Crystal	Symmetry	System	Functional	Remark	Highest Γ-point phonon frequency [1/cm]
CuPt-ordered Ga2PAs	R3m	+2.25% biaxial strain in the (0001) plane, other dimensions held	DFT (PBE)	without LO-TO splitting	326
KMgScH₆	P6̄m2	-	MACE-MPA-0 (machine-learned potential)	without LO-TO splitting	1252
cubic lithium antimonide	-	-	PET-OMAD-S (machine-learned potential)	without LO-TO splitting	345
Zr₂Nb₃C₂N₃	R3m	-	PET-OMat-S (machine-learned potential)	without LO-TO splitting	642
ThZr₂O₆	C2/m	-	r2SCAN meta-GGA	without LO-TO splitting	719
In₃PSb₂	I4̄m2	(001)-plane biaxial strain: +1%	PBE+D3(BJ)	without LO-TO splitting	267
rock salt hafnium carbide	-	-	DFT-LDA	without LO-TO splitting	460
TaAl3	Cmmm	-	DFT (PBEsol)	without LO-TO splitting	353
HfTe2	P-3m1	+1% biaxial strain in the (0001) plane	PBE+D3(BJ)	without LO-TO splitting	182
SnSi₃C₂Ge₂	Cmm2	-	GFN1-xTB (tight binding)	without LO-TO splitting	751
ScBiAl₂O₆	R32	-	MACE-MPA-0 (machine-learned potential)	without LO-TO splitting	732
titanium orthosilicate (TiSiO₄)	F4̄3m	-	AM05	without LO-TO splitting	1070
lithium niobite (LiNbO₂)	-	(0001)-plane biaxial strain: +0.5%	WC	without LO-TO splitting	695
La₂MnHfO₆	P4/mmm	-	MACE-MPA-0 (machine-learned potential)	without LO-TO splitting	660
TaMo₇	C2/m	-	EAM (force field)	without LO-TO splitting	282
TaZrSi2	R-3m	+2% biaxial strain in the (0001) plane, other dimensions held	DFT (PBEsol)	without LO-TO splitting	350